Simulation summary

compound & symmetry & system & theory & remark & ionization energy [eV] \\
\hline
W$_5$S$_7$Se$_3$ & - & 2D sheet & HISS & doubtful & 5.9 \\
tetragonal Mg$_2$ZnO$_3$(0 0 1) slab & P4/nmm & slab thickness = 12.7 Å & PBEsol+D3(BJ) & - & 4.8 \\